DFT results

Formula	Space group	System	Theory	Atomic volume [Å³ per atom]
trigonal ordered In₀.₅Ga₀.₅As	P3m1	-	CHGNet 0.3.0 (machine-learned potential)	26.6
trigonal FeBN₂	P-3m1	at a pressure of 2 GPa	DFT (LDA)	9.1
IrAuAg2	Pmm2	-	PET-OMat-S (machine-learned potential)	16.8
monoclinic PbCdS₂	Cm	uniaxial strain ∥ [001]: -1.5%	DFT-PBE	23.7
monoclinic CoNi₃Ge₂Si₂	Pm	(001) biaxial strain, ε = +1.2%	DFT-PBEsol	12.5
rhombohedral Mg₂SbBr	R-3m	-	PET-OMat-S (machine-learned potential)	27.1
rhombohedral NaLiTaNbO₆	R3	-	MACE-MPA-0+D3(BJ) (machine-learned potential)	11.5
tetragonal Mn₂Fe₂CoNi₃	P4mm	(001) biaxial strain, ε = -1.5%	MEAM (force field)	11.4